First-principles data

Crystal & Case & Functional & Remark & Lowest formation energy plus long-range migration barrier (charge +1) [eV] \\
\hline
H interstitial in 1:1:2 (In:Ga:Zn) amorphous In-Ga-Zn oxide & 162-atom sample no. 3, Fermi level at the conduction band minimum, against ½H2 & HSE06 (relaxed in HSE06) & a learned potential made the glass; the activation energy is too high, to judge by measurements & 0.13 \\